Simulation summary

NbSnS4 (C2/m), sheet, 2 layers / PBE / density of states within about 0.2 eV of the Fermi level: 0.433 states/eV per atom
WMoSi4 (C2/m), (100) surface, 11.7 Å film / LDA / theoretical band gap: 0.00 eV
titanium platinum palladium silicide (Ti2PtPdSi2) (Pmn2_1, orthorhombic), (100) face, 7.6 Å thick layer / PBE / mean distance to the nearest neighbour: 2.466 Å / distance between the film's outermost nuclei: 6.068 Å / shortest distance between two atoms: 2.360 Å
scandium aluminum oxide (ScAlO3) (C2/m, monoclinic) / PBE / shortest distance between two atoms: 1.807 Å
AlBNSb (P3m1, trigonal), neutral B vacancy, periodic cell with 36 atoms / PBEsol / density of states within about 0.4 eV of the Fermi level: 0.106 states/eV per atom
W-Mo-Al compound WMoAl10 (P312, trigonal), neutral Mo on the Al site (site 2 of 5), 36-atom supercell, elemental reference states / PBE / formation energy: 0.59 eV
Ag2HgSiTe4 (100) surface (I-42m, tetragonal), 12.6 Å thick layer / rev-vdW-DF2 (remark: doubtful: it includes the strain energy of another functional's geometry) / surface energy: 0.44 J/m²
CoPtNi2Si4 (Pm), Ga substituting for Si (site 2 of 4), 12.5% Ga / PBEsol / density of states within about 0.4 eV of the Fermi level: 0.295 states/eV per atom
SiC7 (P-42m, tetragonal), neutral interstitial H, 32-atom supercell at +0.8% (001) epitaxial strain / mBJ (remark: doubtful) / theoretical widest gap near the Fermi level: 1.417 eV
GaAl2Sb2As (P3m1, trigonal), neutral interstitial Ga, periodic cell with 24 atoms / PBE (remark: doubtful) / net spin moment of the cell: 0.194 μB / largest spin moment on one atom: 0.015 μB
tantalum molybdenum selenide (TaMoSe4) (Cm, monoclinic), two-dimensional structure, 2-layer slab / optB88-vdW / density of states within about 0.2 eV of the Fermi level: 0.595 states/eV per atom
Pt (I4/mmm), neutral Pt vacancy, under -1% of biaxial strain in the (001) plane, 27-atom cell, from the pure elements / SevenNet-l3i5 (machine-learned potential) / formation energy: 0.65 eV; vs measured: Pt (Fm-3m): vacancy formation energy = 1.4 eV (quenched-in resistivity)
thallium nickel tin telluride (Tl2NiSnTe4) (I-42m, tetragonal) / PBEsol / lattice constant a: 8.348 Å / lattice constant c: 6.460 Å / density: 8.089 g/cm³ / mean distance to the nearest neighbour: 2.735 Å / shortest distance between two atoms: 2.516 Å
MgHf2N3I (P4/mmm), (110) surface, 9.0 Å film / PBE / electron affinity: 4.66 eV
NbSiC2 (P3m1, trigonal), Ga dopant on a Si site (site 2 of 4), x_Ga = 25% / PBEsol (remark: doubtful) / lattice constant c: 21.86 Å / mean distance from the doped site to its 4 nearest neighbours: 2.015 Å / change in volume per atom: 2.430 %
Rh-Cu compound RhCu2 (I4/mmm, tetragonal) / PBEsol / density of states within about 0.2 eV of the Fermi level: 1.034 states/eV per atom / mean Fermi velocity: 3.276 10⁵ m/s
magnesium zinc oxide (Mg2ZnO3) (Immm, orthorhombic), (001) face, 9.0 Å thick layer / rigid-ion Morse (force field) / surface energy: 1.99 J/m²
Sc-Cd compound ScCd3 (P6_3/mmc, hexagonal), (0001) face, 4.8 Å thick layer / PBEsol / density of states within about 0.2 eV of the Fermi level: 1.204 states/eV per atom
Ge3Si7 (Cm, monoclinic), Al dopant on a Si site (site 6 of 7), 1 out of 21 / PBE (remark: doubtful) / substitution energy: 0.58 eV
yttrium indium nitride (YInN2) (P4/mmm, tetragonal), (110) face, 9.6 Å thick layer / PBE / work function: 3.69 eV
indium gallium aluminum oxide (In2GaAlO6) (P-6m2, hexagonal), neutral O vacancy (next to 1 Al), 30-atom supercell, elemental reference states / SevenNet-0 (machine-learned potential) / formation energy: 4.50 eV
TaAl, (110) film, about 12 Å thick ({100} on the underlying cubic axes), with Si for the outermost Al / PBE / density of states within about 0.2 eV of the Fermi level: 0.556 states/eV per atom
InGaAlP3 (Cm), (010) surface, 8.0 Å film / MS2 / electron affinity: 4.05 eV
Pt-Cu compound PtCu5 (P-3m1, trigonal), (10-10) face, 9.0 Å thick layer / PBEsol / work function: 4.84 eV
delta-WN (11-20) surface (P-6m2, hexagonal), 10.0 Å thick layer / PBE / work function: 4.46 eV; vs measured: WN (phase not stated): work function = 5 eV
tin germanide (Sn3Ge) (P3m1, trigonal), (11-20) face, H-terminated 4.5 Å slab / LDA / electron affinity: 3.37 eV
GeBiSbTe4 (R3m, rhombohedral), two-dimensional structure, 1L / vdW-DF-cx (remark: doubtful) / electron affinity: 4.76 eV
CsK3Cl2I2 (I4/mmm, tetragonal) / PBEsol / shear modulus (Hill average): 6.61 GPa / Young's modulus (Hill average): 17.03 GPa / highest zone-centre vibration of the computed cell: 149.2 cm⁻¹ / Poisson's ratio (Hill average): 0.288 / longitudinal speed of sound in a polycrystal: 2.745 km/s / transverse speed of sound in a polycrystal: 1.499 km/s
Ga6PAs5 (010) surface (Cm, monoclinic), 6.1 Å thick layer / HSE06@PBE / theoretical smallest direct gap: 1.344 eV
Sc2AsPO8 (I-4m2, tetragonal) / optB88-vdW / bulk modulus: 157 GPa
sodium lithium yttrium oxide (NaLiY2O4) (P2_1, monoclinic), neutral Na on the Y site (site 2 of 2), periodic cell with 32 atoms / PBEsol / mean outward shift of the defect site's first shell of neighbours: 0.113 Å / largest shift of a host atom: 0.432 Å
alpha-cristobalite SiO2 (P43212), (001) surface, 7.0 Å film / r²SCAN+D4 (remark: doubtful: it includes the strain energy of another functional's geometry) / surface energy: 2.25 J/m²; vs measured: SiO2 (phase not stated): mean surface energy = 0.287 J/m²